{"compound": "A-type lanthanum oxide", "system": "Al_{La}, charge -1, spin 1/2, about Cs symmetry, nucleus: La with 7 O at 2.34 to 2.88 Å, 3.74 Å from the atom with the most spin", "method": "r2SCAN on HSE06 geometries", "remark": "hardly checked against measurements for such a metal; the cell is far too small for this state; the orbital term is left out, and may be large; the isotropic part lacks core polarization", "A_iso(¹³⁹La) [MHz]": 32.2, "b(¹³⁹La) (A∥ = a_iso + 2b) [MHz]": 5.13}